At the PBEsol level, Al₃PdNiNd in P6₃/mmc shows a lattice parameter a of 5.340 Å, a cell length c of 8.213 Å, a mass density of 6.392 g/cm^3 and an average nearest-neighbor distance ⟨dNN⟩ of 2.653 Å.
According to PET-MAD-S 1.6 (machine-learned potential), GeHf₂C₂Sn in P3m1 has a Hill-averaged shear modulus GH of 36.14 GPa, a Hill-averaged Young's modulus of 98.00 GPa, a C11 of 155.3 GPa, a C12 of 78.91 GPa, a C13 of 93.63 GPa and a C33 of 185.7 GPa.
At the PBEsol level, CoLaO₃ in Imma (spin polarisation off) shows a Fermi-level density of states of 0.300 states/eV per atom.
At the SCAN level, pyrochlore Mn₂In₂O₇ ((001)-layered antiferromagnetic order) shows a magnetic moment per atom of 0.0 μ_B/atom.
At the PBE+D3(BJ) level, Ga₂InAs₃ in I4̄m2 (+1.2% (001) biaxial strain) shows an elastic strain energy of 2.100 meV/atom and a mean in-plane stress (negative in compression) of 1.054 GPa.
According to PBEsol, Sn₂PdAu in P3̄1m (external pressure of 4 GPa) has a volume change of -3.333 %.
According to PBE, TaBaO₃ in Pm3̄m has a mass density of 8.654 g/cm^3, an average nearest-neighbor distance ⟨dNN⟩ of 2.234 Å, a lattice parameter a of 4.127 Å and an average Ta-site bond length (6 nearest neighbors) of 2.063 Å.
At the HSE06 level, cubic PbTiO3 in Pm-3m shows a theoretical Eg of 2.7 eV.
At the PBE+D3(BJ) level, TiCl₂ in P3̄m1 (external pressure of 0.5 GPa) shows an average volume per atom of 19 A^3/atom.
According to r2SCAN, GeC in R3m has an average volume per atom of 12 A^3/atom.
According to WC, HfMoP2 in Imm2 has a Fermi-level density of states of 0.152 states/eV per atom and a Fermi velocity averaged over the Fermi surface of 3.092 10⁵ m/s.
At the GFN1-xTB (tight binding) level, zinc blende AlP (+0.5% (110) biaxial strain) shows an average volume per atom of 22 A^3/atom.